[ωB97X-D3(BJ)] gaseous InMe(NMe2)2⁺, doublet, cation of: bis(dimethylamido)(methyl)indium: lowest Hirshfeld spin population of any NMe2 ligand = 0.02, maximum integrated Hirshfeld spin density on one dimethylamino group = 0.97